At the r²SCAN+U level, CaCrF4 [I4/mcm] (at 600 K) shows a frequency below which phonons contribute 50% of κ_L in 100 nm grains of 79 1/cm and a frequency below which phonons contribute 90% of κ_L in 100 nm grains of 265 1/cm.

At the r²SCAN+rVV10 level, SrCaSe2 [R-3m] (remark: without LO-TO splitting) shows a highest phonon wavenumber at q = 0 (without LO–TO splitting) of 225 1/cm.

According to r2SCAN meta-GGA, A15 V3Ir [Pm-3n] (at 600 K) (remark: metallic, and in good metals electrons carry most of the heat; by r2SCAN, their part is 44 W/(m K) at 300 K; the lattice part leaves out scattering by electrons, so may be too high) has a κ_L of 21 W m⁻¹ K⁻¹, a phonon thermal conductivity of the isotopically pure crystal of 21 W m⁻¹ K⁻¹, a κ_ph with boundary scattering for 100 nm grains of 14 W m⁻¹ K⁻¹, a thermal diffusivity α (lattice only) of 7.0 mm²/s, a ρc_v of 3.00 MJ/(m³ K) and a heat-capacity-weighted phonon–phonon linewidth in per cent of frequency of 0.36.

According to r²SCAN+rVV10 and r²SCAN, antimony phosphate (SbPO₄) [P2₁/m] has a band center of the strongest IR absorption of 1023 1/cm, an intensity of the strongest infrared line of 1780 km/mol, a combined IR intensity of all vibrational modes of 6099 km/mol and a wavenumber of the highest-lying longitudinal polar phonon of 1195 1/cm.